{"formula": "Cu5AgAu6", "sg": "No. 71", "xc": "r2SCAN", "avg. Im ε_inter for λ from 800 to 2500 nm": 8.4}
{"formula": "BaCu2Au9", "sg": "No. 141", "xc": "r2SCAN", "avg. Im ε_inter for λ from 800 to 2500 nm": 53}
{"formula": "TiNbMnFe", "sg": "No. 99", "xc": "r2SCAN", "avg. Im ε_inter for λ from 800 to 2500 nm": 39}
{"formula": "Sc3Pd7", "sg": "C2/m", "xc": "r2SCAN", "avg. Im ε_inter for λ from 800 to 2500 nm": 25}